r2SCAN shifted to the HSE06 gap run on Ag2CuPt2O6 (C2/m) finished: RI at 589 nm (close to the ab-plane normal) = 2.33, index of refraction along b at a wavelength of 589 nm = 2.51, principal refractive index at 589 nm (3° from a) = 2.57
r2SCAN shifted to the HSE06 gap run on EuTaO₄ (P2/c, #13) finished: refractive index at 589 nm at 15° to the c axis = 2.01, index of refraction along b at a wavelength of 589 nm = 2.04, principal refractive index at 589 nm (22° from a) = 2.12
r2SCAN+rVV10 shifted to the HSE06 gap run on stannite Cu₂HgSiTe₄ finished: n_⊥c (λ = 589 nm) = 4.13, RI at 589 nm (along c) = 4.26
r2SCAN+U+rVV10 shifted to the HSE06 gap run on HgTi2Br6 (C2/m) finished: principal refractive index at 589 nm (42° from a) = 2.12, index of refraction along b at a wavelength of 589 nm = 2.17, refractive index at 589 nm at 44° to the c axis = 2.47
r2SCAN+rVV10 shifted to the HSE06 gap run on C₁₃H₁₀ClNO (P1̄, #2) finished: refractive index at 589 nm nearly normal to the ac plane = 1.62, principal refractive index at 589 nm (3° from a) = 1.92, refractive index at 589 nm at 14° to the c axis = 2.18
r2SCAN+U+rVV10 shifted to the HSE06 gap run on C₁₂H₁₄MnN₄O₁₄ (P1̄, #2) finished: principal refractive index at 589 nm (46° from a) = 1.20, refractive index at 589 nm at 50° to the c axis = 1.58, refractive index at 589 nm at 41° to the c axis = 1.97
r2SCAN shifted to the HSE06 gap run on LiAgSO₄ (I4̄, #82) finished: n_⊥c (λ = 589 nm) = 1.61, RI at 589 nm (along c) = 1.60
r2SCAN+rVV10 shifted to the HSE06 gap run on C₈H₁₅N₃O₃S (P1̄, #2) finished: refractive index at 589 nm at 34° to the c axis = 1.55, principal refractive index at 589 nm (8° from a) = 1.78, refractive index n at 28° from [010] (λ = 589 nm) = 1.82
r2SCAN shifted to the HSE06 gap run on Ba₄LaRu₃O₁₂ (Cm, #8) finished: refractive index n_a at 589 nm = 2.57, index of refraction along b at a wavelength of 589 nm = 2.56, refractive index n for 589 nm light polarised normal to (001) = 4.30
r2SCAN shifted to the HSE06 gap run on ordered GdAgSe₀.₅S₁.₅ (Cm, #8) finished: RI at 589 nm (close to the ab-plane normal) = 2.84, index of refraction along b at a wavelength of 589 nm = 2.91, principal refractive index at 589 nm (6° from a) = 2.94
r2SCAN shifted to the HSE06 gap run on Mg₂OsH₄ (Cmcm, #63) finished: refractive index n_a at 589 nm = 2.36, index of refraction along b at a wavelength of 589 nm = 2.54, RI at 589 nm (along c) = 2.63
r2SCAN+U shifted to the HSE06 gap run on Rb₃Li₂VF₉ (C2/m, #12) finished: principal refractive index at 589 nm (24° from a) = 1.49, index of refraction along b at a wavelength of 589 nm = 1.50, refractive index at 589 nm at 25° to the c axis = 1.51
r2SCAN+rVV10 shifted to the HSE06 gap run on K2AgLaCl6 (P21/c) finished: refractive index at 589 nm at 25° to the c axis = 1.73, principal refractive index at 589 nm (58° from a) = 1.74, index of refraction along b at a wavelength of 589 nm = 1.74
r2SCAN+rVV10 shifted to the HSE06 gap run on ordered Cs₀.₂₅K₀.₅Li₀.₂₅Cl (Cmcm, #63) finished: refractive index n_a at 589 nm = 1.59, index of refraction along b at a wavelength of 589 nm = 1.59, RI at 589 nm (along c) = 1.58
r2SCAN shifted to the HSE06 gap with spin–orbit coupling run on NaBi₂PaS₆ (R3, #146) finished: n_⊥c (λ = 589 nm) = 3.53, RI at 589 nm (along c) = 3.47
r2SCAN+rVV10 shifted to the HSE06 gap run on C₁₇H₁₅NS (P2₁, #4) finished: index of refraction along b at a wavelength of 589 nm = 1.68, principal refractive index at 589 nm (3° from a) = 1.97, RI at 589 nm (close to the ab-plane normal) = 2.28